First-principles data

At the optB88-vdW//r2SCAN+rVV10 level, the reaction O-H* + MoO2(acac)2 → O-MoO2(acac)* + Hacac (MoO2(acac)2 = bis(acetylacetonato)dioxomolybdenum) on amorphous MoO3 with 4.1 OH/nm² (model of the native oxide on Mo) (supercell area of 1.46 nm²) (remark: not checked against measurements; one patch of a glass that a learned potential made) shows an energy of the adsorbed products relative to the separated reactants of -1.32 eV.

At the rev-vdW-DF2 level, the Langmuir–Hinshelwood step NH3* + O* → NH2* + OH* on the (0001) surface of Ru precovered with 5.9 O per nm² (A = 1.02 nm²) (remark: not checked against measurements) shows a surface reaction energy ΔE, each adsorbate in its own cell of 0.86 eV.

According to optB88-vdW//rev-vdW-DF2, the splitting of surface-bound HI into surface-bound H and I on (112)-oriented, Si-terminated tetragonal MoSi2 predosed with oxygen to a surface density of 14.5 atoms/nm² (A = 1.24 nm²) (remark: not checked against measurements; the surface itself rearranges; the layer has a lower arrangement that the search missed; may include a further rebuilding of the surface; the products may have a lower form, or attract) has a surface reaction energy ΔE, each adsorbate in its own cell of -1.66 eV.

According to optB88-vdW//r2SCAN+rVV10, the reaction Ru(tmm)(CO)3 → C7H5O3Ru* + H* (by C-H scission; Ru(tmm)(CO)3 = tricarbonyl(trimethylenemethane)ruthenium) at a full inhibitor layer of trimethoxy(propyl)silane (bound by Si(nPr)(OMe)3 → SiC6H15O3* + ½ H2; 1.8 per nm²) on bare Pt(111) surface (supercell area of 1.67 nm²) (remark: not checked against measurements) has an energy of the adsorbed products relative to the separated reactants of 0.13 eV.

According to optB88-vdW//r2SCAN+rVV10, the reaction [C2H5O]* + MoCl5 → Cl* + [C2H5O]MoCl4 at a full inhibitor layer of ethanol (bound by EtOH + OH* → C2H5O* + H2O; 5.6 per nm²) on Cu2O(100) with 5.6 bridging OH per nm² (a model of copper's native oxide) (1.43 nm² cell) (remark: not checked against measurements; other bonds change too) has an energy of the adsorbed products relative to the separated reactants of -1.15 eV and a ΔEr for non-interacting reactants going to non-interacting products of -0.78 eV.

At the optB88-vdW//rev-vdW-DF2 level, the elementary step PF2* → PF* + F* at the Al/Rh-terminated (110) surface of RhAl (remark: not checked against measurements) shows a surface reaction energy ΔE, each adsorbate in its own cell of -0.12 eV.

At the r2SCAN+rVV10//rev-vdW-DF2 level, the reaction MoCp(CO)(NO)* → Mo(CO)(NO)* + (Cp)* on Mo(321) (remark: this method puts whole depositions too far uphill) shows a surface reaction energy ΔE, each adsorbate in its own cell of -0.64 eV.

According to r2SCAN+rVV10//rev-vdW-DF2, the step in which adsorbed Al(C2H5)3F and adsorbed TaF4 react to give adsorbed Al(C2H5)2F and adsorbed Ta(C2H5)F4 on Al-terminated Al3Ta(110) (remark: this method puts whole depositions too far uphill) has a surface reaction energy ΔE, each adsorbate in its own cell of -0.64 eV.

At the RPBE//rev-vdW-DF2 level, the reaction SiCl3I* → SiCl2I* + Cl* on Si-terminated CoSi2(111) (remark: not checked against measurements) shows a surface reaction energy ΔE, each adsorbate in its own cell of -0.40 eV.

At the HSE06-D3(BJ)//r2SCAN+rVV10 level, the reaction [C6H13S]* + MoO2Cl2 → Cl* + [C6H13S]MoO2Cl at a full inhibitor layer of hexanethiol (bound by HexSH + OH* → C6H13S* + H2O; 4.5 per nm²) on a-Al2O3 with an OH site density of 7.2 sites/nm² (supercell area of 1.11 nm²) (remark: not checked against measurements; one patch of a glass that a learned potential made; the separated products may be too high; the slab has a lower form) shows a ΔEr for non-interacting reactants going to non-interacting products of 0.21 eV.

At the r2SCAN+rVV10//rev-vdW-DF2 level, CH3CHNCH3(ads) → CH3CNCH3(ads) + H(ads) on Al-terminated θ-phase CuAl2(001) (remark: not checked against measurements) shows a surface reaction energy ΔE, each adsorbate in its own cell of 0.98 eV.

At the optB88-vdW//r2SCAN+rVV10 level, the reaction Hf(NMe2)4 → Hf(NMe2)3* + NMe2* (Hf(NMe2)4 = tetrakis(dimethylamido)hafnium) on a-Ta2O5 with an OH site density of 4.7 sites/nm² (supercell area of 1.27 nm²) (remark: not checked against measurements; one patch of a glass that a learned potential made; the slab has a lower form) shows an energy of the adsorbed products relative to the separated reactants of -2.20 eV.

According to rev-vdW-DF2, Al(CH2CHCH2)(CH3)2* → Al(CH2CHCH2)(CH3)* + CH3* on Al/Ir-terminated IrAl(110) (remark: this method puts whole depositions too far uphill) has a surface reaction energy ΔE, each adsorbate in its own cell of -0.17 eV.

At the rev-vdW-DF2//r2SCAN+rVV10 level, the reaction [C4H9S]* + AlMe2(OiPr) → Me* + [C4H9S]AlMe(OiPr) (AlMe2(OiPr) = isopropoxodimethylaluminium) at a full inhibitor layer of butanethiol (bound by BuSH → C4H9S* + ½ H2; 6.1 per nm²), less one molecule per cell, on bare Cu(111) surface (supercell area of 1.48 nm²) (remark: not checked against measurements) shows an energy of the adsorbed products relative to the separated reactants of 0.24 eV.

According to r2SCAN+rVV10//rev-vdW-DF2, H atom transfer from adsorbed CH3CH to the Si-terminated Mo3Si(110) surface, leaving CH2CH* (remark: not checked against measurements) has a surface reaction energy ΔE, each adsorbate in its own cell of 0.22 eV.

According to r2SCAN+rVV10//rev-vdW-DF2, the reaction Me-amd* → CH3NC(CH3)NCH2* + H* on Co/Si-terminated CoSi(100) (Me-amd: N,N'-dimethylacetamidinate) (remark: not checked against measurements; the slab's lower magnetic state isn't used) has a surface reaction energy ΔE, each adsorbate in its own cell of 0.42 eV.

According to optB88-vdW//rev-vdW-DF2, the loss of the acetylacetonate ligand from Al(N(CH3)2)(acac)* to give Al(N(CH3)2)* and acac* on Al/Co-terminated CoAl(110) (acac: acetylacetonate) (remark: this method puts whole depositions too far uphill) has a surface reaction energy ΔE, each adsorbate in its own cell of 0.89 eV.

According to rev-vdW-DF2, the reaction SiH2Cl2* → SiH2Cl* + Cl* on Sc/Si-terminated ScSi(010) (axes c < a < b) (remark: not checked against measurements; the program warned about an electronic state) has a surface reaction energy ΔE, each adsorbate in its own cell of -0.77 eV.

At the RPBE//rev-vdW-DF2 level, the reaction H2O* + O* → 2 OH* on Si-terminated C49-TiSi2(021) (axes a < c < b) (remark: not checked against measurements) shows a surface reaction energy ΔE, each adsorbate in its own cell of -0.91 eV.

At the optB88-vdW//rev-vdW-DF2 level, C2(ads) → 2 C(ads) on Ni(111) (remark: not checked against measurements) shows a surface reaction energy ΔE, each adsorbate in its own cell of 0.37 eV.

At the rev-vdW-DF2 level, the elementary step HCHO* → HCO* + H* at the Hf/N-terminated (100) surface of HfN (remark: not checked against measurements; the program warned about an electronic state) shows a surface reaction energy ΔE, each adsorbate in its own cell of 0.58 eV.

According to r2SCAN+rVV10, the etch step (*Si)SiF3 + F(g) → *Si• + SiF4(g) (F• breaking the last Si-Si back bond; once the site has reacted with 2 F2) on Si0.5Ge0.5(100)-(2×1), with one F on each dimer atom (starting site geometry: one Si bound to F (1.56 Å), F (1.59 Å), F (1.60 Å) and Si (2.34 Å), cell area: 1.22 nm²) (remark: not checked against measurements; one random arrangement of the alloy) has an energy change of reaction, separated reactants to products after desorption of -4.12 eV.

According to r2SCAN+rVV10//rev-vdW-DF2, the elementary step CHOH* + * → CH* + OH* on W(110) (remark: not checked against measurements) has a surface reaction energy ΔE, each adsorbate in its own cell of -2.50 eV.

According to RPBE//rev-vdW-DF2, SiC(ads) → C(ads) + Si(ads) on NiAl(110) with Al/Ni termination (remark: not checked against measurements) has a surface reaction energy ΔE, each adsorbate in its own cell of 0.02 eV.